At the LAK level, LuPdAl (P-62m) (r2SCAN structure) shows a ρ₀λ product along a (constant mean free path approximation) of 17.0 ×10⁻¹⁶ Ω m², a ρ₀λ product along c (constant mean free path approximation) of 7.66 ×10⁻¹⁶ Ω m² and a constant-mean-free-path ρλ (harmonic mean over the three principal axes) of 12.1 ×10⁻¹⁶ Ω m².

At the LAK level, rhombohedral Rb$_{4}$Au$_{7}$Sn$_{2}$ (R$\bar{3}$m, rhombohedral) (r²SCAN geometry) shows a ρ₀λ product along a (constant mean free path approximation) of 56.2 ×10⁻¹⁶ Ω m², a ρ₀λ product along c (constant mean free path approximation) of 33.7 ×10⁻¹⁶ Ω m² and a constant-mean-free-path ρλ (harmonic mean over the three principal axes) of 46.0 ×10⁻¹⁶ Ω m².

According to DFT-PBEsol, hexagonal RbAu$_{5}$ (P6/mmm, hexagonal) (r²SCAN geometry) has a ρ₀λ product along a (constant mean free path approximation) of 22.6 ×10⁻¹⁶ Ω m², a ρ₀λ product along c (constant mean free path approximation) of 14.9 ×10⁻¹⁶ Ω m² and a constant-mean-free-path ρλ (harmonic mean over the three principal axes) of 19.3 ×10⁻¹⁶ Ω m².

According to DFT-PBEsol, tetragonal ScAg$_{4}$ (I4/m, tetragonal) (r²SCAN geometry) has a ρ₀λ product along a (constant mean free path approximation) of 16.8 ×10⁻¹⁶ Ω m², a ρ₀λ product along c (constant mean free path approximation) of 15.3 ×10⁻¹⁶ Ω m² and a constant-mean-free-path ρλ (harmonic mean over the three principal axes) of 16.2 ×10⁻¹⁶ Ω m².

According to r2SCAN + SOC, monoclinic Rh$_{2}$Ga$_{9}$ (Pc, monoclinic) (at the r2SCAN equilibrium geometry, lattice constants ordered b < a < c) has a constant-mean-free-path ρλ (harmonic mean over the three principal axes) of 30.7 ×10⁻¹⁶ Ω m².

According to DFT-HSE06, tetragonal LiBi (P4/mmm, tetragonal) (remark: not checked against measurements) has a ρ₀λ product along a (constant mean free path approximation) of 8.54 ×10⁻¹⁶ Ω m², a ρ₀λ product along c (constant mean free path approximation) of 16.9 ×10⁻¹⁶ Ω m² and a (ρ₀λ)_avg, average over transport directions, constant mean free path of 10.2 ×10⁻¹⁶ Ω m².

According to DFT-PBEsol, hexagonal vanadium diboride (r²SCAN geometry) has a ρ₀λ product along a (constant mean free path approximation) of 7.66 ×10⁻¹⁶ Ω m², a ρ₀λ product along c (constant mean free path approximation) of 6.25 ×10⁻¹⁶ Ω m² and a constant-mean-free-path ρλ (harmonic mean over the three principal axes) of 7.12 ×10⁻¹⁶ Ω m².

At the LAK level, rhombohedral RbGa$_{7}$ (R$\bar{3}$m, rhombohedral) (r²SCAN geometry) shows a ρ₀λ product along a (constant mean free path approximation) of 38.9 ×10⁻¹⁶ Ω m², a ρ₀λ product along c (constant mean free path approximation) of 311 ×10⁻¹⁶ Ω m² and a constant-mean-free-path ρλ (harmonic mean over the three principal axes) of 54.9 ×10⁻¹⁶ Ω m².

At the DFT-r2SCAN level, orthorhombic TiSnSb (Fddd, orthorhombic) (r²SCAN geometry, a < b < c setting) shows a ρ₀λ product along a (constant mean free path approximation) of 20.0 ×10⁻¹⁶ Ω m², a resistivity–mean free path product for transport along b, constant-λ approximation of 18.3 ×10⁻¹⁶ Ω m², a ρ₀λ product along c (constant mean free path approximation) of 27.0 ×10⁻¹⁶ Ω m² and a constant-mean-free-path ρλ (harmonic mean over the three principal axes) of 21.2 ×10⁻¹⁶ Ω m².

At the r2SCAN + SOC level, La5Ru2 (C2/c) (r2SCAN structure, axes b < c < a) shows a constant-mean-free-path ρλ (harmonic mean over the three principal axes) of 31.2 ×10⁻¹⁶ Ω m².

At the r2SCAN + SOC level, CsCl-type LuZn (r²SCAN geometry) shows a resistivity–mean free path product, constant-λ approximation of 11.3 ×10⁻¹⁶ Ω m².

At the DFT-PBEsol level, B19 AuCd (Pmma, orthorhombic) (remark: not checked against measurements) shows a ρ₀λ product along a (constant mean free path approximation) of 8.61 ×10⁻¹⁶ Ω m², a resistivity–mean free path product for transport along b, constant-λ approximation of 8.89 ×10⁻¹⁶ Ω m², a ρ₀λ product along c (constant mean free path approximation) of 9.60 ×10⁻¹⁶ Ω m² and a (ρ₀λ)_avg, average over transport directions, constant mean free path of 9.02 ×10⁻¹⁶ Ω m².

At the LAK level, orthorhombic nickel diarsenide (Pbca, orthorhombic) (r²SCAN geometry, a < b < c setting) shows a ρ₀λ product along a (constant mean free path approximation) of 82.0 ×10⁻¹⁶ Ω m², a resistivity–mean free path product for transport along b, constant-λ approximation of 72.6 ×10⁻¹⁶ Ω m², a ρ₀λ product along c (constant mean free path approximation) of 59.2 ×10⁻¹⁶ Ω m² and a constant-mean-free-path ρλ (harmonic mean over the three principal axes) of 70.0 ×10⁻¹⁶ Ω m².

At the r2SCAN + SOC level, hexagonal AuCd$_{3}$ (P6$_{3}$cm, hexagonal) (r²SCAN geometry) shows a ρ₀λ product along a (constant mean free path approximation) of 15.6 ×10⁻¹⁶ Ω m², a ρ₀λ product along c (constant mean free path approximation) of 20.0 ×10⁻¹⁶ Ω m² and a constant-mean-free-path ρλ (harmonic mean over the three principal axes) of 16.9 ×10⁻¹⁶ Ω m².

According to DFT-HSE06, orthorhombic Hf$_{2}$Al$_{3}$ (Fdd2, orthorhombic) (DFT-r2SCAN optimised structure, c$_{0}$ < a$_{0}$ < b$_{0}$) has a ρ₀λ product along a (constant mean free path approximation) of 20.8 ×10⁻¹⁶ Ω m², a resistivity–mean free path product for transport along b, constant-λ approximation of 26.1 ×10⁻¹⁶ Ω m², a ρ₀λ product along c (constant mean free path approximation) of 13.9 ×10⁻¹⁶ Ω m² and a constant-mean-free-path ρλ (harmonic mean over the three principal axes) of 18.9 ×10⁻¹⁶ Ω m².

At the r2SCAN + SOC level, Heusler Ni$_{2}$VAl (remark: not checked against measurements; the lattice has imaginary phonons at 295 K in one or more functionals) shows a resistivity–mean free path product, constant-λ approximation of 11.1 ×10⁻¹⁶ Ω m².